{"compound": "fluorite calcium fluoride", "system": "titanium interstitial", "method": "DD-RSH-CAM", "distance from the Ti atom to its nearest neighbour, F (charge +2) [Å]": 2.18, "distance from the Ti atom to its nearest neighbour, F (charge +1) [Å]": 2.27, "distance from the Ti atom to its nearest neighbour, F (charge 0) [Å]": 2.33}
{"compound": "α-aluminium fluoride", "system": "titanium interstitial", "method": "DD-RSH-CAM", "remark": "the guest may have taken a host atom's site", "distance from the Ti atom to its nearest neighbour, F (charge +4) [Å]": 1.76}